First-principles data

When tetragonal Rb2MnF4 (I4/mmm, no. 139) is calculated with r2SCAN, the enthalpy of formation is -3.00 eV atom⁻¹.